Q: What does DFT-PBEsol give for CaCu5-type YCo$_{5}$ (-0.5% equibiaxial strain in (0001))?
A: The (0001) out-of-plane strain is 0.397 %.

Q: What does DFT-PBEsol give for Rb2LiInCl6 (P4/mmm) (on the lattice of Cs2LiInCl6)?
A: The C$_{33}$ is 19.86 GPa and the C$_{44}$ is 5.01 GPa.

Q: What does RPBE give for CaHfCd$_{6}$ (P4/mmm, no. 123) (-0.8% uniaxial strain parallel to [100])?
A: The density of states within about 0.2 eV of the Fermi energy is 0.565 states/eV per atom.

Task: estimate the HSEsol result for In$_{5}$GaPAs$_{5}$ (P3m1, no. 156).
Answer: theoretical band gap 0.25 eV

Q: What does DFT-PBE give for LiLaPbP2 (Pmmm) (+0.75% uniaxial strain along [100])?
A: The V/N is 22.3 Å³ per atom.

Task: estimate the revPBE result for MoSi2-type Au$_{2}$Al (-3% uniaxial strain parallel to [001]).
Answer: density of states within about 0.2 eV of the Fermi energy 0.257 states/eV per atom and avg. Fermi velocity v$_{F}$ 11.14 10⁵ m/s

Task: estimate the PBE+D3(BJ) result for ordered InSe$_{0.5}$S$_{0.5}$ (R3m, no. 160) (+1.5% [0001] uniaxial strain, lateral dimensions fixed) (remark: without LO-TO splitting).
Answer: maximum zone-center phonon frequency (no LO-TO splitting) 261 1/cm

Q: What does DFT-r2SCAN give for Ta2WMoP4 (#25) (uniaxially strained by +0.5% along [100])?
A: The density of states within about 0.2 eV of the Fermi energy is 0.431 states/eV per atom, the strain energy is 0.282 meV/atom and the applied uniaxial stress (σ > 0 for tension) is 1.213 GPa.